Computed values

| compound | symmetry | case | theory | remark | result |
|---|---|---|---|---|---|
| Al6PAs3Sb2 | Pm | neutral P-on-As antisite (site 1 of 3), 24-atom cell, from the pure elements | HSE | doubtful: it includes the strain energy of another functional's geometry | formation energy E_f -0.1 eV |
| ZnHg2CdS4 | I-42m, no. 121 | - | SevenNet-0 (machine-learned potential) | - | lowest q = 0 optical phonon frequency ν_opt (minus sign if imaginary) 31.02 1/cm |
| NiCoPd2Sb8 | P-1, no. 2 | - | HSE | - | average DOS within approximately ±0.4 eV of the Fermi level 0.329 states/eV per atom; enthalpy of mixing ΔH_mix from the P21/c end members PdNiSb4 and PdCoSb4 -0.203 meV per atom |
| La2SnGe2 | P4/mbm | - | PET-MAD-S 1.6 (machine-learned potential) | - | shear modulus (VRH average) 29.08 GPa; modulus of elasticity (Hill average) 74.26 GPa; c11 75.08 GPa; c12 40.42 GPa; c13 38.93 GPa; c33 122.1 GPa |
| ZnCu8Mg3 | Cm, no. 8 | platinum dopant on a copper site (site 3 of 4), substitution level 1/24 | PET-OMat-S (machine-learned potential) | - | substitution energy -1.1 eV |
| SrLa3MgIn3 | R3m | - | r2SCAN+SOC | - | average DOS within approximately ±0.4 eV of the Fermi level 0.640 states/eV per atom |
| Al6AsP5 | Cm, no. 8 | sulfur dopant on a phosphorus site (site 2 of 3), substitution level 1/15 | LDA | doubtful: it includes the strain energy of another functional's geometry | substitution energy -0.1 eV |
| Pb2GeBr6 | P-31m, no. 162 | neutral lead vacancy, simulation box of 27 atoms | r2SCAN+rVV10 | - | average nearest-neighbor outward relaxation at the defect site 0.038 Å; maximum change in position of a host atom 0.283 Å |
| Bi2CaO6 | P-31m, no. 162 | neutral interstitial helium atom, simulation box of 27 atoms | MS-B86bl | - | theoretical largest spacing between adjacent energy levels near the Fermi level 1.546 eV; theoretical gap between the highest occupied and lowest unoccupied levels 1.546 eV |
| WTi2Si2(101) surface | P4/mbm, no. 127 | 10.6 Å thick | HSE | doubtful: it includes the strain energy of another functional's geometry | surface formation energy 2.7 J m⁻² |
| CdCa2I6 | P-31m, no. 162 | freestanding sheet, number of layers: 4 | r2SCAN+rVV10 | - | theoretical bandgap 3.0 eV |
| Pt2CaO4 | P42/mmc, no. 131 | neutral interstitial nitrogen atom, simulation box of 28 atoms | optB86b-vdW | - | average DOS within approximately ±0.4 eV of the Fermi level 0.430 states/eV per atom |